Computed values

| crystal | space group | system | functional | remark | result |
|---|---|---|---|---|---|
| tetragonal Sr2ZrTiO6 | I4/m | uniaxial [001] strain of -1% | r²SCAN | - | softest optical mode frequency at q = 0 (negative if unstable) -60.14 cm-1; direction-averaged optical dielectric constant 4.833; isotropically averaged refractive index n(λ → ∞) 2.198; birefringence n_∥ − n_⊥ relative to the optic axis 0.022 |
| In4Al2N3P3 | Cm | +4.5% shear strain between [010] and [100] | GGA-PBE | - | average distance from each atom to its closest neighbor 2.139 angstrom; minimum distance from Al to its nearest neighbors 1.881 angstrom; distance from Al to its farthest first-shell neighbor 2.003 angstrom |
| HfTi3O8 | Immm | +1.5% uniaxial strain along [010] | GGA-PBE | - | unit-cell parameter a 6.044 angstrom; unit-cell edge length b 6.724 angstrom; c 6.686 angstrom; mass per unit volume 5.501 g cm⁻³; average distance from each atom to its closest neighbor 1.973 angstrom; minimum distance from O to its nearest neighbors 1.956 angstrom |
| Nb3N5 | Cmcm | +3.6% uniaxial strain along [100], other dimensions held | CHGNet 0.3.0 (machine-learned potential) | - | E(ε) − E(0) 13.66 meV atom⁻¹; axial stress under uniaxial loading (tensile positive) 8.972 GPa |
| orthorhombic Nb3AsP2 | Imm2 | uniaxial [100] strain of +2% | GGA-PBE | - | cell volume per atom 16.7 A^3/atom |
| rhombohedral MnSbS3 | R-3 | biaxial ε_∥ = -0.8%, (0001) plane | vdW-DF-C09 | doubtful: the gap is so narrow that the bands may be inverted | harmonic mean of the directional hole effective masses 1.105 mₑ |
| BaGa2ZrO6 | P4/mmm | - | PW91 | doubtful: it includes the strain energy of another functional's geometry | ΔH_f -2.26 eV per atom |
| W3CrO12 | P4 | - | WC | doubtful: it includes the strain energy of another functional's geometry | ΔH_f -1.99 eV per atom |
| trigonal Hf2TiSe4Te2 | P3m1 | - | r²SCAN+D3(BJ) | - | unit-cell parameter a 3.752 angstrom; c 19.11 angstrom; mass per unit volume 6.958 g cm⁻³; average distance from each atom to its closest neighbor 2.671 angstrom; minimum distance from Ti to its nearest neighbors 2.551 angstrom; distance from Ti to its farthest first-shell neighbor 2.804 angstrom |
| monoclinic PbCd3Se2Te2 | Cm | - | GGA-PBEsol | - | effective mass of electrons 0.22 mₑ |
| Sc2SeTe2 | - | sheet, -2.4% uniaxial strain in its plane, at right angles to a shortest lattice vector | GLLB-SC | - | harmonic mean of the directional hole effective masses 0.217 mₑ |
| trigonal Al2Cu | P-3m1 | uniaxial [1-100] strain of +1.5% | r²SCAN | without LO-TO splitting | ω_max(Γ) 356 cm-1 |